When YIn2S4 (space group Imma) is calculated with r²SCAN+rVV10, the enthalpy of formation is -1.24 eV/atom.
We ran r²SCAN+rVV10 on monoclinic Sc6O4Se5 (space group C2/m, No. 12) and found that its enthalpy of formation is -2.81 eV/atom.
When monoclinic zirconium niobium nitride (Zr5NbN6) (space group C2/m, No. 12) (non-spin-polarized) is calculated with r²SCAN, the enthalpy of formation is -1.81 eV/atom.
When tetragonal zirconium oxide (Zr3O4) (space group P-4m2, No. 115) is calculated with r²SCAN, the enthalpy of formation is -3.21 eV/atom.
When trigonal Ti3CN2 (space group P-3m1, No. 164) is calculated with r²SCAN, the enthalpy of formation is -1.65 eV/atom.
We ran r²SCAN+rVV10 on tetragonal strontium lead selenide (SrPbSe2) (space group I4_1/amd, No. 141) and found that its enthalpy of formation is -1.53 eV/atom.
We ran PBEsol on triclinic Rb4Bi3SbF16 (space group P1, No. 1) and found that its enthalpy of formation is -2.56 eV/atom.
When monoclinic magnesium iridium technetium oxide (Mg2IrTcO6) (space group Pc, No. 7) is calculated with r²SCAN, the enthalpy of formation is -1.91 eV/atom.
We ran r²SCAN on orthorhombic strontium titanium oxide (SrTi2O5) (space group Cmmm, No. 65) and found that its enthalpy of formation is -3.34 eV/atom.
When triclinic CsTaW6SbO24(NO2) (space group P1, No. 1) is calculated with r²SCAN+U, the enthalpy of formation is -2.06 eV/atom.
We ran r²SCANh on Na5Mn2AlF12 (space group P-1) and found that its enthalpy of formation is -3.19 eV/atom.
When cubic scandium mercury nitride (Sc3HgN) (space group Pm-3m, No. 221) is calculated with r²SCAN, the enthalpy of formation is -1.24 eV/atom.
We ran r²SCAN on rhombohedral thallium indium diselenide (TlInSe2) (space group R-3m, No. 166) and found that its enthalpy of formation is -0.65 eV/atom.
We ran r²SCAN on tetragonal intermetallic Nb3Tc4Al2 (space group I4/mmm, No. 139) and found that its enthalpy of formation is -0.47 eV/atom.
When orthorhombic titanium niobium oxide (Ti2Nb2O9) (space group Pmmn, No. 59) is calculated with r²SCAN, the enthalpy of formation is -3.05 eV/atom.
We ran r²SCAN on triclinic zinc molybdate and found that its enthalpy of formation is -1.98 eV/atom. Measurements on ZnMoO4 (P-1) find a formation enthalpy of -1139.7 kJ/mol.
When monoclinic zinc manganese iron nitride (ZnMn4FeN6) (space group C2/m, No. 12) is calculated with r²SCAN, the enthalpy of formation is -0.35 eV/atom.
We ran r²SCAN on Ca4LaO5 (space group I4/m) and found that its enthalpy of formation is -3.10 eV/atom.
When tetragonal palladium thallium telluride (Pd5TlTe2) (space group I4/mmm, No. 139) is calculated with r²SCAN+rVV10, the enthalpy of formation is -0.33 eV/atom.
When monoclinic titanium vanadium oxide (Ti3V2O11) (space group C2, No. 5) is calculated with r²SCAN+U, the enthalpy of formation is -2.84 eV/atom.
We ran r²SCAN on trigonal lithium iron rhodium silicide (LiFeRhSi3) (space group P-3m1, No. 164) and found that its enthalpy of formation is -0.26 eV/atom.
We ran r²SCAN on rhombohedral GaSiPN4 (space group R3, No. 146) and found that its enthalpy of formation is -0.85 eV/atom.
We ran vdW-DF3-opt2 on tetragonal intermetallic Na4Bi3 (space group I4/mmm, No. 139) and found that its enthalpy of formation is -0.28 eV/atom.
We ran r²SCAN+U on Mn3O5 (space group C2/c) and found that its enthalpy of formation is -1.91 eV/atom.